compound & case & method & remark & ¹⁷O quadrupolar coupling constant C_Q [MHz] \\
\hline
amorphous InGaZnO4 & O atom (bonded to 1 Ga and 2 Zn; 3.14 Å from the defect) at interstitial H (charge +1; as a hydroxyl; nearest metals Zn at 2.5 Å, Zn at 2.5 Å, In at 2.6 Å, Zn at 2.7 Å and Ga at 3.1 Å) & HSE06 on r2SCAN geometries & such values missed their lab check; a learned potential made the glass; includes a lasting rearrangement of the glass & 5.15 \\